Calculated properties

MoTa2O8 (space group Cmm2, #35), [010]–[001] shear strain: +4.5%; r²SCAN; shortest distance from O to its first shell of neighbours 1.715 Å; longest distance from O to its first shell of neighbours 2.219 Å
WHfO5 (space group C2/m, #12); r²SCAN; shortest distance from O to its first shell of neighbours 1.846 Å; longest distance from O to its first shell of neighbours 2.253 Å